Ba(NO₂)₂·H₂O [P6₅, #170] by DFT (r2SCAN) → bulk over shear modulus 2.07, longitudinal sound speed 3.85 km/s, transverse sound speed 2.09 km/s, mean sound speed 2.33 km/s, Debye temperature 297 K, minimum lattice thermal conductivity 0.82 W/(m K)
C8H11N3O3S [P-1] by r2SCAN+rVV10 → electron density of states mass 10 m_e, effective density of conduction states at 300 K 8.3e+20 per cm³, distance to the next conduction band 0.01 eV, hole mass 16 m_e, hole density of states mass 9.9 m_e, effective density of valence states at 300 K 7.8e+20 per cm³
Pd₂GaTe₃ (palladium gallium telluride) [P3̄m1, #164] by r2SCAN+rVV10 → field gradient Vzz (Ga) 0.02 ×10²¹ V/m², field gradient Vzz (Te) -5.15 ×10²¹ V/m², field gradient's asymmetry (Te) 0.18
Ca₆Mg₂Ir intermetallic [Fm3̄m, #225] by DFT (r2SCAN) → states at Fermi level with spin-orbit coupling 0.63 per eV per atom, cohesive energy with spin-orbit coupling 2.59 eV/atom